Calculated properties

otherwise H-covered Si(001)-2×1 with rebonded SB steps, reaction SiH2Br2(g) → SiH2Br* + Br* (dissociative adsorption) at two neighbouring rebonded atoms at a step's foot (bare Si and bare Si), 4.73 nm² cell | r2SCAN+rVV10 | d(Si–Si) at the TS (bond formed): 3.07 Å | transition-state interatomic distance of the Br–Si bond made in the reaction: 2.53 Å | d(Si–Br) at the TS (bond cleaved): 2.33 Å | lower limit of the transition-state imaginary frequency: 35 cm^-1